First-principles data

DFT-r2SCAN predicts that Hf<sub>0.5</sub>Zr<sub>0.5</sub>O<sub>2</sub>:Ti (Pca2₁, Ti on 12.5% of cation sites) (fully relaxed (zero stress), one Hf<sub>14</sub>Zr<sub>14</sub>Ti<sub>4</sub>O<sub>64</sub> SQS realization, single ferroelectric domain, Voigt axes 1 ∥ long lattice vector and 3 ∥ P counted from fluorite) (remark: not checked against measurements) has a piezoelectric constant e31 of -4.13 C/m², a piezoelectric constant e32 of -2.67 C/m², a piezoelectric constant e15 of -0.62 C/m² and a piezoelectric constant e24 of 0.63 C/m². DFT-HSE06 predicts that polar orthorhombic (Pca21) Hf0.5Zr0.5O2 with La on 12.5% of the cation sites, Si on 6.25% of the cation sites and compensating vacancies on 3.12% of the O sites (stress-free, one quasi-random Hf13Zr13La4Si2O62 cell, single domain, axis 1 the long one and 3 along the polarization as counted from fluorite) (remark: not checked against measurements; the polar phase is strongly distorted) has a piezoelectric constant e31 of -0.78 C/m², a piezoelectric constant e32 of -0.67 C/m², a piezoelectric constant e15 of -0.10 C/m² and a piezoelectric constant e24 of 0.44 C/m². DFT (LDA) predicts that Ga/Ta co-substituted Pca2₁ ZrO<sub>2</sub> (Ga on 12.5% of cation sites, Ta on 12.5% of cation sites) (fully relaxed (zero stress), one Zr<sub>24</sub>Ga<sub>4</sub>Ta<sub>4</sub>O<sub>64</sub> SQS realization, single ferroelectric domain, Voigt axes 1 ∥ long lattice vector and 3 ∥ P counted from fluorite) (remark: not checked against measurements; linear only in small strains) has a piezoelectric constant e31 of -2.53 C/m², a piezoelectric constant e32 of -2.42 C/m², a piezoelectric constant e15 of -0.35 C/m² and a piezoelectric constant e24 of 1.03 C/m². r²SCAN+rVV10 predicts that the polar Pca2₁ phase of ZrO<sub>2</sub> with 3.12 cat.% Ba and compensating vacancies on 1.56% of O sites (ε<sub>biax</sub> = -2%, (001) film, one Zr<sub>31</sub>BaO<sub>63</sub> SQS, monodomain, axes: 1 long, 3 along P (P = 0 in fluorite)) (remark: not checked against measurements) has a piezoelectric constant e31 of -0.88 C/m², a piezoelectric constant e32 of -2.12 C/m², a piezoelectric constant e15 of -0.08 C/m² and a piezoelectric constant e24 of 0.74 C/m². r²SCAN+rVV10 gives the polar Pca2₁ phase of Hf<sub>0.5</sub>Zr<sub>0.5</sub>O<sub>2</sub> with 18.8 cat.% Y and compensating vacancies on 4.69% of O sites (fully relaxed (zero stress), one Hf<sub>13</sub>Zr<sub>13</sub>Y<sub>6</sub>O<sub>61</sub> SQS realization, single ferroelectric domain, Voigt axes 1 ∥ long lattice vector and 3 ∥ P counted from fluorite) (remark: not checked against measurements; the polar phase is strongly distorted; a more distorted form of the stress-free polar phase is lower) a piezoelectric constant e31 of 0.06 C/m², a piezoelectric constant e32 of -0.79 C/m², a piezoelectric constant e15 of 0.10 C/m² and a piezoelectric constant e24 of 0.70 C/m². DFT (LDA) predicts that wurtzite Al0.67Sc0.33N with Y on 8.33% of the cation sites ((0001) film at +3% biaxial strain, one quasi-random Al28Sc16Y4N48 cell, single domain) (remark: not checked against measurements) has a piezoelectric constant e31 of -0.96 C/m², a piezoelectric constant e15 of -0.11 C/m² and a piezoelectric constant e31,f of a clamped film of -6.98 C/m². r²SCAN+rVV10 gives the polar Pca2₁ phase of Hf<sub>0.5</sub>Zr<sub>0.5</sub>O<sub>2</sub> with 6.25 cat.% Ga and compensating vacancies on 1.56% of O sites (ε<sub>biax</sub> = -3%, (001) film, one Hf<sub>15</sub>Zr<sub>15</sub>Ga<sub>2</sub>O<sub>63</sub> SQS, monodomain, axes: 1 long, 3 along P (P = 0 in fluorite)) (remark: not checked against measurements) a piezoelectric constant e31 of -0.11 C/m², a piezoelectric constant e32 of -1.81 C/m², a piezoelectric constant e15 of 0.13 C/m² and a piezoelectric constant e24 of 1.01 C/m². DFT-HSE06 gives gadolinium- and cerium-doped Pca2_1 Hf<sub>0.5</sub>Zr<sub>0.5</sub>O<sub>2</sub> with the two dopants on 12.5% and 6.25% of the cation sites respectively and 3.12% of the O sites vacant for charge compensation (fully relaxed (zero stress), one Hf<sub>13</sub>Zr<sub>13</sub>Gd<sub>4</sub>Ce<sub>2</sub>O<sub>62</sub> SQS realization, single ferroelectric domain, Voigt axes 1 ∥ long lattice vector and 3 ∥ P counted from fluorite) (remark: not checked against measurements; the polar phase is strongly distorted; a more distorted form of the stress-free polar phase is lower) a piezoelectric constant e31 of 0.90 C/m², a piezoelectric constant e32 of -0.18 C/m², a piezoelectric constant e15 of 0.15 C/m² and a piezoelectric constant e24 of 0.87 C/m².